DFT results

Formula; Space group; Theory; Remark; Wavenumber of the LO mode at the zone centre [cm⁻¹]; experiment
NaCl-type InTe; -; r2SCAN0; the same as its TO mode, since it is a metal in this method; 80.0; -
ErPO4; I41/amd, No. 141; DFT (r2SCAN); the highest of several in any direction; 1188; -
BaMnO3; P63mc, No. 186; revPBE+D3; the highest of several in any direction; 658; -
LiYF4; I41/a; PBE+D3; the highest of several in any direction; 570; -
HoPO4; I41/amd, No. 141; revPBE+D3; the highest of several in any direction; 1155; -
spinel CdCr2O4; Fd-3m; DFT (LDA); the highest of several; 643; -
Aurivillius-phase SrBi2Nb2O9; Cmc21, No. 36; B3LYP; the highest of several in any direction; 875; -
rutile ZnF2; P42/mnm, No. 136; revPBE; the highest of several in any direction; 443; -
RbFeMo2O8; P-3m1; PBE+U; the highest of several in any direction; 938; -
Na2Ti3O7; P21/m, No. 11; r2SCAN+D4; the highest of several in any direction; 961; -
hexagonal InN; -; HSEsol; the highest of several in any direction; 625; zone-centre LO phonon = 588 cm⁻¹ (wurtzite, A1, first-order Raman scattering)
rock-salt LaS; Fm-3m; r2SCANh; the same as its TO mode, since it is a metal in this method; 262; -